Computed values

According to r2SCAN+rVV10, the reaction O-H* + Si(nPr)(OMe)3 → O-Si(nPr)(OMe)2* + MeOH (first ligand exchange) on monoclinic HfO2(-111) with hydroxyl coverages of 2.3 OH/nm² (terminal) and 2.3 OH/nm² (bridging) (1.31 nm² surface cell) has a QTAIM (Bader) charge of the reacting H atom at the transition state of 0.64 e and a QTAIM (Bader) charge of the reacting Si atom at the transition state of 3.22 e.